| Compound | Symmetry | Functional | Mean electron effective mass [m_e] |
|---|---|---|---|
| WMoTeSe3 | P3m1 | r2SCAN+rVV10 | 0.78 |
| cubic CeO2 | - | r²SCAN | 6.40 |
| NaYAs2O7 | C2, monoclinic | r²SCAN | 0.53 |
| KPb2InCl6 | R3, rhombohedral | r2SCAN+rVV10 | 2.10 |